## cubic TlBr(110)/SiO2(100) (P41212) junction
r²SCAN+rVV10 results
shortest distance across the interface: 2.25 Å

## interface between crystalline MoTiC2 and a-Al2O3
r²SCAN results
remark: a learned potential made the glass; this method failed its lab check
EWF: 4.246 eV

## Dy on CdZnTe2(001)
r²SCAN with HSE06 band edges results
remark: this method failed a lab check: a barrier's change between two contacts on one III–V crystal; this method failed a lab check: a barrier's change between two nitrides or other such compounds on Si or Ge; 4f levels left out
Schottky barrier to the conduction band: 0.46 eV
Schottky barrier to the valence band: 1.02 eV

## Hg0.3125Mg0.6875S0.5Te0.5/In0.25Al0.75As0.1875Sb0.8125 heterostructure, strained to InAs (110)
HSE06 + SOC results
ΔE_v (Hg0.3125Mg0.6875S0.5Te0.5 relative to In0.25Al0.75As0.1875Sb0.8125): -0.976 eV
calculated E_g(Hg0.3125Mg0.6875S0.5Te0.5): 1.622 eV
calculated E_g(In0.25Al0.75As0.1875Sb0.8125): 1.282 eV

## Al0.875In0.125P/In0.25Al0.5Ga0.25P heterostructure, strained to Al0.875In0.125P (001)
HSE06 + SOC results
ΔE_c (In0.25Al0.5Ga0.25P relative to Al0.875In0.125P): 0.215 eV
ΔE_v (Al0.875In0.125P relative to In0.25Al0.5Ga0.25P): -0.246 eV
calculated E_g(Al0.875In0.125P): 2.202 eV
calculated E_g(In0.25Al0.5Ga0.25P): 2.170 eV

## Pt3Zn deposited on AlN(0001)
r²SCAN results
interfacial energy per unit area (γ_int): 1.29 J m-2

## FeZn13 deposited on InGaP2(001)
r²SCAN results
interfacial energy per unit area (γ_int): 0.52 J m-2

## tetragonal TiAlN2(001) [rock salt (100)]/half-Heusler HoNiSb(100) junction
r²SCAN+rVV10 results
remark: this method failed a lab check: work of separation
work of interfacial separation: 1.88 J m-2

## orthorhombic Ni2Si(001)/monoclinic BaBiO3(111) junction
r²SCAN+rVV10 results
shortest distance across the interface: 1.62 Å
dipole potential step across the interface: 0.44 eV

## I-42d CdSnP2(110) on I-42d AgInS2(110)
HSE06 results
remark: not checked against measurements
ΔE_v (CdSnP2 relative to AgInS2): 0.52 eV
ΔE_c (CdSnP2 relative to AgInS2): 0.26 eV

## Ir(001) bonded to fluorite-type CeO2(111)
r²SCAN+rVV10 results
remark: this method failed a lab check: a work of adhesion's change between two substrates
work of separation (WoS): 1.81 J m-2
work of adhesion (capped at twice the metal surface energy): 1.81 J m-2
angle of contact: 119 deg

## Hg0.125Cd0.875S0.5625Te0.4375/Cd0.625Hg0.375Se heterostructure, strained to ZnTe (110)
HSE06 + SOC results
ΔE_c (Cd0.625Hg0.375Se relative to Hg0.125Cd0.875S0.5625Te0.4375): -0.510 eV
ΔE_v (Hg0.125Cd0.875S0.5625Te0.4375 relative to Cd0.625Hg0.375Se): 0.092 eV
calculated E_g(Hg0.125Cd0.875S0.5625Te0.4375): 1.118 eV
calculated E_g(Cd0.625Hg0.375Se): 0.700 eV

## palmierite-type Ba3V2O8(0001)/orthorhombic LaYO3(110) junction
r²SCAN+rVV10 results
work of interfacial separation: 1.26 J m-2
shortest distance across the interface: 2.49 Å
dipole potential step across the interface: -1.34 eV

## PtGe2 deposited on InAlP2(001)
r²SCAN results
interfacial energy per unit area (γ_int): 0.77 J m-2

## C2/m Ga2O3(100) on F-43m ZnSe(110)
r²SCAN+rVV10 results
work of interfacial separation: 0.29 J m-2
shortest distance across the interface: 2.25 Å
dipole potential step across the interface: -0.01 eV

## Pa-3 PtP2(100) on Pnma LaYO3(100)
r²SCAN+rVV10 with HSE06 band edges results
ΔE_v (PtP2 relative to LaYO3): 2.53 eV
ΔE_c (PtP2 relative to LaYO3): -2.07 eV